First-principles data

MS-PBEl gives a (100)-oriented surface of Fe₃Ir intermetallic in Pmmn, no. 59 (4.0 Å film) (remark: doubtful: it includes the strain energy of another functional's geometry) a surface energy σ of 2.32 J/m². r2SCAN predicts that the (10-10) surface of Al3AsSb2 in P63mc (3.7 Å film) has a surface energy σ of 0.50 J/m². HISS gives the (010) surface of BaN3Cl in P21/m (4.4 Å film) (remark: doubtful: it includes the strain energy of another functional's geometry) a surface energy σ of 0.23 J/m². r2SCAN predicts that the (10-10) surface of Sc4Rh2CoPd in R-3m (6.5 Å film) has a surface energy σ of 1.80 J/m². r2SCAN predicts that a (110)-oriented surface of YHOSe in P2₁/m, no. 11 (12.5 Å film) has a surface energy σ of 0.97 J/m². r2SCAN+D3(BJ) predicts that a (112̄0)-oriented surface of ordered Mg₀.₅Cd₀.₅S₀.₇₅Te₀.₂₅ in P3m1, no. 156 (8.4 Å film) has a surface energy σ of 0.48 J/m². PBEsol predicts that a (112̄0)-oriented surface of mercury tin selenide HgSnSe in P3m1, no. 156 (4.1 Å film) has a surface energy σ of 0.31 J/m². vdW-DF-cx gives a (100)-oriented surface of YIr₃ intermetallic in C2/m, no. 12 (12.9 Å film) (remark: doubtful: it includes the strain energy of another functional's geometry) a surface energy σ of 2.72 J/m². r2SCAN gives a (100)-oriented surface of Co₂AgCu intermetallic in I4/mmm, no. 139 (5.3 Å film) a surface energy σ of 1.59 J/m². PBEsol predicts that a (110)-oriented surface of TiO₂-II in Pbcn, no. 60 (7.0 Å film) has a surface energy σ of 0.88 J/m². As measured, TiO2 (rutile, P42/mnm) has a mean surface energy of 2.2 J/m² (anhydrous surface). rigid-ion Morse (force field) gives a (101)-oriented surface of Ruddlesden-Popper Sr₃Fe₂O₆ in I4/mmm, no. 139 (11.2 Å film) (remark: not the ground state) a surface energy σ of 1.13 J/m². HSE06 gives the (010) surface of La3Al4Ge2 in C2/m (4.3 Å film) (remark: doubtful: it includes the strain energy of another functional's geometry) a surface energy σ of 1.18 J/m². PET-OMat-S+D3(BJ) (machine-learned potential) gives the (010) surface of CdHg4S2Se3 in Imm2 (8.5 Å film) a surface energy σ of 0.33 J/m². PBEsol+U predicts that a (010)-oriented surface of strontium vanadium oxide SrV₂O₆ in C2/m, no. 12 (7.3 Å film) (remark: doubtful: it includes the strain energy of another functional's geometry) has a surface energy σ of 0.57 J/m². BLYP predicts that a (110)-oriented surface of chromium arsenide CrAs₂ in Cmc2₁, no. 36 (8.8 Å film) (remark: doubtful: it includes the strain energy of another functional's geometry) has a surface energy σ of 0.57 J/m². LDA gives a (112̄0)-oriented surface of V₄AlC₂P in P6̄m2, no. 187 (5.9 Å film) (remark: doubtful: it includes the strain energy of another functional's geometry) a surface energy σ of 3.17 J/m². r2SCAN gives a (112̄0)-oriented surface of Gd₂CCl in R3̄m, no. 166 (5.5 Å film) a surface energy σ of 1.18 J/m². PBEsol predicts that a (100)-oriented surface of Sr₂Ca₂SbBiO in I4mm, no. 107 (4.8 Å film) has a surface energy σ of 0.77 J/m². PBEsol gives a (010)-oriented surface of silver zinc indium sulfide Ag₂ZnIn₂S₅ in Cm, no. 8 (4.0 Å film) a surface energy σ of 0.36 J/m². HSE06 predicts that a (010)-oriented surface of PtNi₄CuAl₄ intermetallic in Amm2, no. 38 (7.6 Å film) (remark: doubtful: it includes the strain energy of another functional's geometry) has a surface energy σ of 1.85 J/m². AM05 predicts that a (111)-oriented surface of cesium tungsten bromide Cs₂WBr₆ in Fm3̄m, no. 225 (12.2 Å film) has a surface energy σ of 0.08 J/m². PBEsol predicts that the (110) surface of Rb2PdF3Br in Amm2 (5.4 Å film) (remark: doubtful: the cells may differ in a second way, such as a distortion that only some of them made, so their differences needn't come from the stated change) has a surface energy σ of 0.23 J/m². PET-OMat-S (machine-learned potential) gives a (001)-oriented surface of cobalt germanide CoGe in Pnma, no. 62 (12.1 Å film) a surface energy σ of 1.56 J/m². vdW-DF2 predicts that a (010)-oriented surface of ordered Ta₀.₅Nb₀.₅Co in P2₁/m, no. 11 (5.9 Å film) (remark: doubtful: it includes the strain energy of another functional's geometry) has a surface energy σ of 2.28 J/m². BEEF-vdW predicts that a (100)-oriented surface of beryllium boride Be₄B in P4/nmm, no. 129 (10.0 Å film) has a surface energy σ of 2.20 J/m². HSE06 predicts that a (001)-oriented surface of TaRh₂ intermetallic in I4₁/amd, no. 141 (6.0 Å film) (remark: doubtful: it includes the strain energy of another functional's geometry) has a surface energy σ of 2.86 J/m². LDA predicts that the (100) surface of Cd3Hg2S4Se in I-4m2 (6.3 Å film) (remark: doubtful: it includes the strain energy of another functional's geometry) has a surface energy σ of 0.47 J/m². r2SCAN predicts that the (100) surface of Y4InSe3 in I4/mmm (14.5 Å film) has a surface energy σ of 0.64 J/m². r2SCAN predicts that a (110)-oriented surface of MnIrCoAl intermetallic in F4̄3m, no. 216 (6.2 Å film) (remark: doubtful) has a surface energy σ of 2.29 J/m². PBEsol predicts that a (100)-oriented surface of hafnium silicide Hf₈Si in I4/mmm, no. 139 (18.6 Å film) has a surface energy σ of 2.06 J/m². HSE06 gives a (010)-oriented surface of ordered Cd₀.₇₅Hg₀.₂₅S₀.₇₅Se₀.₂₅ in Cm, no. 8 (8.4 Å film) a surface energy σ of 0.28 J/m². r2SCAN gives a (112̄0)-oriented surface of strontium gold arsenide SrAuAs in P6₃/mmc, no. 194 (11.1 Å film) a surface energy σ of 0.83 J/m².